DFT results

Calculations on stishovite (SiO2) with r2SCAN yield a ΔE relative to C2 of 92.45 meV atom⁻¹.